crystal & system & theory & remark & result \\
\hline
one He atom on free-standing monolayer 1H-MoS2 with a hole of one ring (three Mo and three S columns) & - & transition-state theory on HSE06-D3(BJ) on r2SCAN+rVV10 geometries & not checked against measurements; the empty sheet may be in a higher spin state; rough, by a factor of ten or more; no tunnelling & log10 of the number of permeation-barrier crossings per pore per second from feed gas at 1 bar and 25 °C 8.1; log10 of the number of permeation-barrier crossings per pore per second from feed gas at 1 bar and 400 °C 8.0 \\
surface reaction MoF5_ad → MoF4_ad + F_ad on Si-terminated MoSi2(112) (tetragonal phase) in the presence of 5.6 coadsorbed I per nm² & 1.24 nm² cell & harmonic transition-state theory on r2SCAN+rVV10//rev-vdW-DF2 & the same calculation in rev-vdW-DF2 missed its lab check on clean surfaces' barriers; the surface itself rearranges; the layer rearranges into a higher form than its reference, and a lower one may exist; the search may have missed a lower arrangement of the layer; may be too fast, as any rise to the separated fragments isn't counted; further bonds break past the saddle & decadic logarithm of the forward rate coefficient in s⁻¹ at 200 °C 6.0; decadic logarithm of the forward rate coefficient in s⁻¹ at 300 °C 7.0; decadic logarithm of the forward rate coefficient in s⁻¹ at 400 °C 7.6; log10 of the reactive sticking probability at 300 °C, assuming no blocking by the layer 0.0 \\
zinc blende GaN with Be on 12.5% of the cation sites and Sn on 12.5% of the cation sites & stress-free, one quasi-random Ga36Be6Sn6N48 cell & DFT-LDA & not checked against measurements & lattice parameter a 4.450 angstrom \\
CH2CHCH adsorbate on the RhAl(110) slab with mixed Al–Rh termination and a pre-existing I adlayer of 3.0 atoms/nm² & 1.01 nm² cell & rev-vdW-DF2 & - & net charge of the adsorbed species by Bader analysis -0.91 e; ΔΦ (after minus before adsorption) -0.16 eV; top harmonic vibrational frequency of the adsorbed species 3020 cm^-1 \\